According to r2SCAN+rVV10, Ga2GeAt6 [#146] has a n(Ge 4p) per atom summed over filled states of 1.9, a centroid of the occupied Ge 4p PDOS (E_VBM = 0) of -3.04 eV, a n(At 6p) per atom summed over filled states of 5.1 and a centroid of the occupied At 6p PDOS (E_VBM = 0) of -2.02 eV.
At the DFT-r2SCAN level, LaTiIr2Zn [I-4m2] shows a n(La 5d) per atom summed over filled states of 2.2, an E_F-referenced center of mass of the occupied La 5d partial DOS of -2.96 eV, a n(La 4f) per atom summed over filled states of 0.2, an E_F-referenced center of mass of the occupied La 4f partial DOS of -2.24 eV, a n(Ti 3d) per atom summed over filled states of 2.8 and an E_F-referenced center of mass of the occupied Ti 3d partial DOS of -2.21 eV.
According to DFT-r2SCAN, Ce3ReN6 [Cmc21] has a n(Ce 5d) per atom summed over filled states of 1.5, an E_F-referenced center of mass of the occupied Ce 5d partial DOS of -3.77 eV, a n(Ce 4f) per atom summed over filled states of 1.0, an E_F-referenced center of mass of the occupied Ce 4f partial DOS of -1.71 eV, a n(Re 5d) per atom summed over filled states of 4.2 and an E_F-referenced center of mass of the occupied Re 5d partial DOS of -6.02 eV.
At the r2SCAN+U+rVV10 level, CoAgCl4 [#13] shows a n(Ag 4d) per atom summed over filled states of 9.5, a centroid of the occupied Ag 4d PDOS (E_VBM = 0) of -3.30 eV, a n(Co 3d) per atom summed over filled states of 7.2, a centroid of the occupied Co 3d PDOS (E_VBM = 0) of -3.50 eV, a n(Cl 3p) per atom summed over filled states of 5.5 and a centroid of the occupied Cl 3p PDOS (E_VBM = 0) of -2.65 eV.
According to r2SCAN+rVV10, C3H6F3O3SSe2 [#2] has a n(Se 4p) per atom summed over filled states of 3.6, a centroid of the occupied Se 4p PDOS (E_VBM = 0) of -2.82 eV, a n(S 3p) per atom summed over filled states of 1.4, a centroid of the occupied S 3p PDOS (E_VBM = 0) of -6.35 eV, a n(F 2p) per atom summed over filled states of 5.1 and a centroid of the occupied F 2p PDOS (E_VBM = 0) of -6.16 eV.
According to DFT-r2SCAN, Ba2YbB2O6Cl [#11] has a n(B 2p) per atom summed over filled states of 1.1, a centroid of the occupied B 2p PDOS (E_VBM = 0) of -4.30 eV, a n(O 2p) per atom summed over filled states of 5.0, a centroid of the occupied O 2p PDOS (E_VBM = 0) of -2.65 eV, a n(Cl 3p) per atom summed over filled states of 5.8 and a centroid of the occupied Cl 3p PDOS (E_VBM = 0) of -2.36 eV.
At the r2SCAN+rVV10 level, In2As [#164] shows a n(In 5s) per atom summed over filled states of 1.2, an E_F-referenced center of mass of the occupied In 5s partial DOS of -4.86 eV, a n(In 5p) per atom summed over filled states of 1.6, a n(As 4s) per atom summed over filled states of 1.6, an E_F-referenced center of mass of the occupied As 4s partial DOS of -10.64 eV and a n(As 4p) per atom summed over filled states of 3.7.
At the DFT-r2SCAN level, Pb2VO2F5 [P-1] shows a n(Pb 6s) per atom summed over filled states of 1.9, a centroid of the occupied Pb 6s PDOS (E_VBM = 0) of -4.69 eV, a n(Pb 6p) per atom summed over filled states of 0.7, a centroid of the occupied Pb 6p PDOS (E_VBM = 0) of -3.62 eV, a n(V 3d) per atom summed over filled states of 2.8 and a centroid of the occupied V 3d PDOS (E_VBM = 0) of -3.59 eV.
At the r2SCAN+rVV10 level, RbH3S2 [#2] shows a n(Rb 4p) per atom summed over filled states of 6.0, a centroid of the occupied Rb 4p PDOS (E_VBM = 0) of -9.93 eV, a n(H 1s) per atom summed over filled states of 0.7, a centroid of the occupied H 1s PDOS (E_VBM = 0) of -5.78 eV, a n(S 3p) per atom summed over filled states of 4.7 and a centroid of the occupied S 3p PDOS (E_VBM = 0) of -1.96 eV.
According to r2SCAN+U, NaMnAm3Ti3O12 [P1] has a n(Ti 3d) per atom summed over filled states of 1.9, a centroid of the occupied Ti 3d PDOS (E_VBM = 0) of -5.09 eV, a n(O 2p) per atom summed over filled states of 4.9 and a centroid of the occupied O 2p PDOS (E_VBM = 0) of -4.23 eV.
At the DFT-r2SCAN level, Ag2CO3 [#159] shows a n(Ag 4d) per atom summed over filled states of 9.9, a centroid of the occupied Ag 4d PDOS (E_VBM = 0) of -2.66 eV, a n(C 2p) per atom summed over filled states of 1.4, a centroid of the occupied C 2p PDOS (E_VBM = 0) of -7.41 eV, a n(O 2p) per atom summed over filled states of 4.8 and a centroid of the occupied O 2p PDOS (E_VBM = 0) of -4.74 eV.
According to DFT-r2SCAN, Mg3K2SiP4 [#21] has a n(K 3p) per atom summed over filled states of 6.0, a centroid of the occupied K 3p PDOS (E_VBM = 0) of -14.30 eV, a n(Si 3p) per atom summed over filled states of 2.5, a n(P 3p) per atom summed over filled states of 4.5 and a centroid of the occupied P 3p PDOS (E_VBM = 0) of -1.95 eV.
At the r2SCAN+rVV10 level, BiCsP2S6 [#4] shows a n(S 3p) per atom summed over filled states of 4.6 and a centroid of the occupied S 3p PDOS (E_VBM = 0) of -1.98 eV.
According to r2SCAN+rVV10, La8Si3Te4S [#166] has a n(La 5d) per atom summed over filled states of 2.0, an E_F-referenced center of mass of the occupied La 5d partial DOS of -2.56 eV, a n(La 4f) per atom summed over filled states of 0.2, an E_F-referenced center of mass of the occupied La 4f partial DOS of -1.91 eV, a n(Si 3p) per atom summed over filled states of 3.0 and an E_F-referenced center of mass of the occupied Si 3p partial DOS of -1.31 eV.
At the DFT-r2SCAN level, AuRh2Ca6 [#71] shows a n(Rh 4d) per atom summed over filled states of 9.0, an E_F-referenced center of mass of the occupied Rh 4d partial DOS of -1.88 eV, a n(Au 5d) per atom summed over filled states of 9.8 and an E_F-referenced center of mass of the occupied Au 5d partial DOS of -4.45 eV.
At the DFT-r2SCAN level, pyrochlore Ti2Lu2O7 shows a n(O 2p) per atom summed over filled states of 4.9 and a centroid of the occupied O 2p PDOS (E_VBM = 0) of -2.45 eV.
At the DFT-r2SCAN level, Li2SeO4·H2O [#4] shows a n(H 1s) per atom summed over filled states of 0.4, a centroid of the occupied H 1s PDOS (E_VBM = 0) of -6.07 eV, a n(Se 4p) per atom summed over filled states of 1.4, a centroid of the occupied Se 4p PDOS (E_VBM = 0) of -4.92 eV, a n(O 2p) per atom summed over filled states of 5.0 and a centroid of the occupied O 2p PDOS (E_VBM = 0) of -2.03 eV.
At the DFT-r2SCAN level, CaPb3Zr4O12 [P1] shows a n(Pb 6s) per atom summed over filled states of 1.9, a centroid of the occupied Pb 6s PDOS (E_VBM = 0) of -5.63 eV, a n(Pb 6p) per atom summed over filled states of 0.9, a centroid of the occupied Pb 6p PDOS (E_VBM = 0) of -3.21 eV, a n(Zr 4d) per atom summed over filled states of 1.8 and a centroid of the occupied Zr 4d PDOS (E_VBM = 0) of -3.48 eV.
At the DFT-r2SCAN level, SnFeMg14 [#38] shows a n(Fe 3d) per atom summed over filled states of 6.8, an E_F-referenced center of mass of the occupied Fe 3d partial DOS of -2.71 eV, a n(Sn 5s) per atom summed over filled states of 1.8, an E_F-referenced center of mass of the occupied Sn 5s partial DOS of -7.63 eV, a n(Sn 5p) per atom summed over filled states of 4.1 and an E_F-referenced center of mass of the occupied Sn 5p partial DOS of -3.10 eV.
According to DFT-r2SCAN, Cu5PtLa2 [#63] has a n(Cu 3d) per atom summed over filled states of 9.7 and an E_F-referenced center of mass of the occupied Cu 3d partial DOS of -3.07 eV.
At the DFT-r2SCAN level, AlY5Ge2 [#140] shows a n(Y 4d) per atom summed over filled states of 2.0, an E_F-referenced center of mass of the occupied Y 4d partial DOS of -1.79 eV, a n(Al 3p) per atom summed over filled states of 2.8, an E_F-referenced center of mass of the occupied Al 3p partial DOS of -1.41 eV, a n(Ge 4s) per atom summed over filled states of 1.3 and an E_F-referenced center of mass of the occupied Ge 4s partial DOS of -8.53 eV.
At the r2SCAN+rVV10 level, C5H11NO2 [#62] shows a n(C 2p) per atom summed over filled states of 2.8, a centroid of the occupied C 2p PDOS (E_VBM = 0) of -5.08 eV, a n(H 1s) per atom summed over filled states of 0.6, a centroid of the occupied H 1s PDOS (E_VBM = 0) of -5.16 eV, a n(O 2p) per atom summed over filled states of 4.7 and a centroid of the occupied O 2p PDOS (E_VBM = 0) of -2.13 eV.
At the r2SCAN+rVV10 level, Sn3O2F2 [#62] shows a n(Sn 5s) per atom summed over filled states of 1.6, a centroid of the occupied Sn 5s PDOS (E_VBM = 0) of -4.56 eV, a n(Sn 5p) per atom summed over filled states of 1.1, a centroid of the occupied Sn 5p PDOS (E_VBM = 0) of -3.53 eV, a n(O 2p) per atom summed over filled states of 5.0 and a centroid of the occupied O 2p PDOS (E_VBM = 0) of -4.46 eV.
According to DFT-r2SCAN, ZnCuNa2F8 [#65] has a n(Cu 3d) per atom summed over filled states of 8.6, an E_F-referenced center of mass of the occupied Cu 3d partial DOS of -3.76 eV, a n(Zn 3d) per atom summed over filled states of 9.7, an E_F-referenced center of mass of the occupied Zn 3d partial DOS of -4.34 eV, a n(F 2p) per atom summed over filled states of 5.7 and an E_F-referenced center of mass of the occupied F 2p partial DOS of -2.03 eV.